Computed values

When a (100) surface slab of Al₂Cu (approximately 9 Å thick, with Ir on the outermost Al sites) is calculated with PBE, the work function is 4.9 eV.
When the (010) facet of orthorhombic NbW₂Mo₂ in No. 69 (6.7 Å thick film) is calculated with MACE-MPA-0 (machine-learned potential), the surface energy is 2.9 J/m2.
When a Sn dopant on a Ta site (SnTa) in orthorhombic Ta₂O₅ in No. 65 (on 1 of 8 sublattice sites) is calculated with PBE (remark: doubtful), the net spin moment of the cell is 0.173 μB and the largest spin moment on one atom is 0.016 μB.
When orthorhombic Si₂GeO₆ in No. 21 is calculated with r2SCAN, the volume is 15 Å³/atom.
When the (100) facet of orthorhombic ZrPtSi₂ in No. 31 (4.1 Å thick film) is calculated with MACE-MPA-0 (machine-learned potential), the surface energy is 1.2 J/m2.
When the (11-20) surface of In3P2Sb in P3m1 (4.3 Å film) is calculated with HSE06, the electron affinity is 3.3 eV.
When Bi3Se4 in R-3m is calculated with PBE+D3(BJ), the lattice constant a is 4.324 Å, the lattice constant c is 36.75 Å, the density is 7.892 g/cm³, the mean distance to the nearest neighbour is 2.913 Å and the mean spacing of the layers is 12.25 Å. Experiment gives Bi3Se4 (R-3m) a = 4.23, c = 40.5 Å (rhombohedral, related to tetradymite, hexagonal axes, electron diffraction).
When the (112̄0) facet of trigonal YScAlN₃ in No. 156 (6.4 Å thick film) is calculated with PBE, the ionization energy is 3.4 eV.
When the neutral Ni vacancy (VNi) (16-fold site) in C15b ZrNi₅ (Zr-rich case, periodic cell with 24 atoms) is calculated with LDA (remark: doubtful: it includes the strain energy of another functional's geometry), the defect formation energy is 1.2 eV.
When a P dopant on a Se site (PSe) (5-fold site) in orthorhombic ThMnSe₃ in No. 63 (16.7% P doping) is calculated with PBEsol (remark: not the ground state), the density of states within about 0.4 eV of the Fermi level is 0.491 states/eV per atom, the spin polarisation near the Fermi level is -11.31 %, the net spin moment of the cell is 6.406 μB and the largest spin moment on one atom is 3.607 μB.
We ran LDA on a neutral Si-on-C antisite (next to 3 Nb and 1 Si) in NbSiC2 in R3m (28-atom cell, from the pure elements) (remark: doubtful: it includes the strain energy of another functional's geometry) and found that its defect formation energy is 1.6 eV.
When monoclinic ordered Co₂As₀.₂₅P₀.₇₅ in No. 6 is calculated with PET-OMat-S (machine-learned potential), the volume is 11 Å³/atom.
We ran HSE06 on the (010) facet of monoclinic InGa₂Al₂As₅ in No. 8 (8.2 Å thick film) and found that its calculated smallest direct gap is 1.779 eV.
When monoclinic Ga₂AlInSb₄ in No. 6 is calculated with PBE, the volume is 32 Å³/atom.
When trigonal MnCo₂ in No. 164 is calculated with MS2, the density of states at the Fermi level is 1.366 states/eV per atom and the mean Fermi velocity is 3.288 10⁵ m/s.
We ran PBE on monoclinic CdMnO₂ in No. 12 and found that its largest spin moment on one atom is 4.350 μB.
When the neutral Mo vacancy (VMo) (next to 8 Al and 2 Ni) in tetragonal Mo₂CuNiAl₈ in No. 123 (vs. pure elements, 24 atoms/cell) is calculated with PET-OMat-S (machine-learned potential), the defect formation energy is 2.9 eV.
When B2Nb2SO7 in Cm is calculated with LDA (remark: doubtful: it includes the strain energy of another functional's geometry), the energy of mixing from BNbO4 and BNbS4 in the I41/amd structure is 179.3 meV/atom.
When the (100) facet of orthorhombic WTiO₄ in No. 51 (5.9 Å thick film) is calculated with LDA, the work function is 4.5 eV.
We ran SevenNet-0 (machine-learned potential) on monoclinic Pb₃Cd₃SeS₂Te₃ in No. 8 and found that its energy of formation is -0.4 eV/atom.
We ran PBEsol on a neutral Hf vacancy in HfO2 in Pca21 (24-atom cell) (remark: doubtful: the moment doesn't fit the electron count, so bands are partly filled on this k-mesh) and found that its net spin moment of the cell is 1.693 μB and its largest spin moment on one atom is 0.476 μB.
We ran PBEsol on the neutral In vacancy (Vac_In) in trigonal InVC₂ in No. 156 (periodic cell with 36 atoms) and found that its mean outward shift of the defect site's first shell of neighbours is 0.130 Å and its largest shift of a host atom is 0.558 Å.
We ran PBEsol on a Te dopant on a P site (TeP) in trigonal MoP in No. 156 (-0.8% (0001) epitaxial strain, dopant fraction 1/18) and found that its density of states within about 0.4 eV of the Fermi level is 0.380 states/eV per atom.
We ran PBE on a (001) film of TiSi2 (about 8 Å thick, with Nb for the outermost Ti) and found that its density of states within about 0.2 eV of the Fermi level is 0.764 states/eV per atom.
We ran r2SCAN+D4 on the (100) facet of orthorhombic Al₂BN₃ in No. 36 (4.5 Å thick film) and found that its ionization energy is 4.6 eV.
When the (010) facet of monoclinic ordered Sn₀.₅Ge₀.₅O₂ in No. 14 (9.4 Å thick film) is calculated with PBE, the electron affinity is 6.5 eV.
When the neutral Sc vacancy (VSc) (site 1 of 2) in monoclinic ordered Sc₀.₈Al₀.₂N in No. 12 (periodic cell with 30 atoms) is calculated with PBE, the mean outward shift of the defect site's first shell of neighbours is 0.139 Å and the largest shift of a host atom is 0.227 Å.
When Ti2InN in P63/mmc is calculated with WC, the density of states within about 0.4 eV of the Fermi level is 0.509 states/eV per atom.
We ran PBEsol on the (100) facet of rutile CrO₂ (4.4 Å thick film) and found that its surface energy is 1.1 J/m2.
When neutral interstitial H (Hᵢ) in trigonal PdTeSe in No. 156 (vs. pure elements, 27 atoms/cell) is calculated with PBE (remark: doubtful: it includes the strain energy of another functional's geometry), the defect formation energy is 1.0 eV.
We ran PET-MAD-S 1.6 (machine-learned potential) on the (100) facet of tetragonal InAl₂As₃ in No. 119 (4.1 Å thick film) and found that its surface energy is 0.6 J/m2.
We ran LDA on a nanosheet of monoclinic BiSb₃Te₆ in No. 6 (1L) and found that its electron affinity is 4.5 eV.